DFT results

1. K₂CuTaSe₄ (Fddd, No. 70): r²SCAN+rVV10 maximum Brillouin figure of merit n⁷p²/(ρv) 1345.8 10⁻⁹ m² s/kg, orientation-averaged dn/dp 56.86 10⁻³ per GPa, maximum stress-optic constant C 21.5 per TPa, maximum acousto-optic figure of merit M_2 for longitudinal waves 132.37 10⁻¹⁵ s³/kg